Simulation summary

CsCl-type NiAl; DFT-LDA; DOS within ~0.2 eV of E_F 0.404 states/eV per atom; ⟨v_F⟩ 7.536 10⁵ m/s